1. CuZn (P4/mmm): SCAN (remark: doubtful: it includes the strain energy of another functional's geometry) ΔE relative to the CuPt-type structure -34.53 meV per atom
2. InS (R3m), on the lattice of InSe: PBE+D3(BJ) polycrystalline shear modulus in the Voigt-Reuss-Hill approximation 10.25 GPa, modulus of elasticity (Hill average) 23.53 GPa, elastic constant C11 55.47 GPa, elastic constant C12 11.66 GPa, elastic constant C13 2.19 GPa
3. CaHBr (P63/mmc), lattice parameters set to CaHI values: PBE0@PBE calculated minimum direct band gap 5.614 eV
4. Zn3NiBr8, 2D slab: DFT (LDA) magnetic moment 0.17 μB per atom
5. ordered In0.25Sc0.25Al0.5N (P-42m): DFT-HSE06 calculated minimum direct band gap 3.615 eV
6. YScGaN3 (Cm): DFT-PBEsol shortest bond length from Ga to its first coordination sphere 2.005 angstrom, first-shell Ga bond distance (max.) 2.465 angstrom
7. Li2Fe3TeO8 (P63mc), (0001) plane strained biaxially by +4.5%: DFT-PBE lattice constant a 6.223 angstrom, c lattice constant 9.583 angstrom, density 4.515 g/cc, mean NN distance 1.981 angstrom, shortest bond length from O to its first coordination sphere 1.858 angstrom, first-shell O bond distance (max.) 2.183 angstrom
8. ScAlO3 (R3c): DFT-PBEsol compression modulus 190 GPa [experiment: ScAlO3 (orthorhombic perovskite, Pnma): bulk modulus = 232 GPa (298 K)]
9. antifluorite Be2Si: DFT-r2SCAN V/N 12.3 Å³ per atom
10. ordered In0.75Al0.25P0.5As0.5 (R3m), uniaxial [1-100] strain of +1.5%: DFT-PBE calculated minimum direct band gap 0.243 eV
11. Ba4PdO6 (R-3c), (10-10) plane strained biaxially by +2.4%: DFT-r2SCAN (remark: doubtful) m_e* 2.24 m_e
12. Na2ScBiSb (P4/nmm): DFT-PBEsol lattice constant a 4.231 angstrom, c lattice constant 16.94 angstrom, density 4.617 g/cc, mean NN distance 3.040 angstrom, shortest bond length from Bi to its first coordination sphere 3.002 angstrom, first-shell Bi bond distance (max.) 3.487 angstrom